Formula  Symmetry  Theory  C44 [GPa]  Voigt-Reuss-Hill Poisson ratio ν_VRH  Polycrystalline longitudinal elastic wave velocity v_l [km s⁻¹]  Polycrystalline shear wave velocity [km s⁻¹]  Debye temperature derived from elastic moduli [K]
Ru₂RhNi₂Al₅  P4mm  PET-OMat-S (machine-learned potential)  107.5  0.273  6.508  3.634  512.5